* SnGeSeTe in R3m, +1.5% biaxial strain in the (0001) plane: BEEF-vdW theoretical minimum direct energy gap 0.694 eV
* Ag5Ti in P4/mmm, on the lattice of HfAg5: HSE06 lowest optical phonon frequency at Γ (imaginary shown as negative) -50.80 cm^-1